Computed values

Compound; System; Functional; Computed smallest direct gap [eV]; observed
alpha-bismuth trioxide; +1% uniaxial strain along [100]; GW (G₀W₀@HSE06); 3.831; unstrained Bi2O3 (β, tetragonal, P-421c): band gap 2.58 eV